Calculated properties

Crystal; System; Theory; Remark; Integral formation energy per adsorbate at 8.3 nm⁻², CH₄(g)/H₂(g) references [eV]; Integral formation energy per adsorbate at 9.4 nm⁻², CH₄(g)/H₂(g) references [eV]
surface-bound CHC on the (111) facet of nickel; slab area 0.85 × 10⁻¹⁴ cm² per cell; optB88-vdW//rev-vdW-DF2; "not checked against measurements; the surface itself rearranges"; 3.14; 3.50